Simulation summary

According to optB88-vdW//r2SCAN+rVV10, the reaction RuO4 → RuO3* + O* at a full inhibitor layer of pyridine (bound by pyridine → pyridine*; 2.5 per nm²), less one molecule per cell, on clean Ru(0001) surface (lateral cell area: 1.57 nm²) (remark: not checked against measurements; its electronic state is in doubt) has a reaction energy (from the separated reactants to the adsorbed products) of -5.06 eV.
At the optB88-vdW//rev-vdW-DF2 level, the bond scission of adsorbed HCO that gives CH* and O* on molybdenum (111) (remark: not checked against measurements) shows a reaction energy (each species adsorbed separately) of -1.49 eV.
According to optB88-vdW//r2SCAN+rVV10, the reaction SiH3Me → SiCH5* + H* (SiH3Me = methylsilane) on dried amorphous SiO2 surface exposing strained Si sites (free OH density 1.4 nm⁻²) (lateral cell area: 1.45 nm²) (remark: not checked against measurements; one patch of a glass that a learned potential made; the slab has a lower form) has a reaction energy (from the separated reactants to the adsorbed products) of -1.60 eV.
According to optB88-vdW//rev-vdW-DF2, the bond scission of adsorbed Al(CH3)2Cl that gives Al(CH3)2* and Cl* on tungsten (110) (remark: this method puts whole depositions too far uphill) has a reaction energy (each species adsorbed separately) of -0.26 eV.
According to r2SCAN+rVV10, the reaction Si-H* + SiH3Cl → Si-SiH2Cl* + H2 on Si(110), with one H on each top Si atom (1.25 nm² cell) (remark: not checked against measurements) has a reaction energy (from the separated reactants to the adsorbed products) of -0.17 eV, a reaction energy (from the separated reactants to the separated products) of -0.14 eV and a desorption energy of the gaseous product of 0.03 eV.
According to RPBE//rev-vdW-DF2, the reaction COOH* → COH* + O* on Rh(211) (remark: not checked against measurements) has a reaction energy (each species adsorbed separately) of 0.18 eV.